Calculated properties

Compound; Symmetry; System; Method; Remark; Base-10 logarithm of the number of vacancies per host atom needed to bind half of the bromine atoms at 100 °C; Base-10 logarithm of the number of vacancies per host atom needed to bind half of the bromine atoms at 400 °C; Base-10 logarithm of the number of vacancies per host atom needed to bind half of the bromine atoms at 800 °C
Ta2N; P-31m; Br trapped at a vacancy of N, the lowest of the inequivalent N sites; RPBE on rescaled r2SCAN geometries; "not checked against measurements; the lowest interstitial has a host atom off its site, which may take a high barrier to reach; in the undisturbed crystal it would dissolve less, bind to vacancies more strongly and perhaps move faster; the small cell strains the interstitial, raising its energy"; -29.4; -16.2; -10.0